Task: estimate the r²SCAN result for CaMg2As2 [P-3m1].
Answer: magnetization M 0.0 μB per atom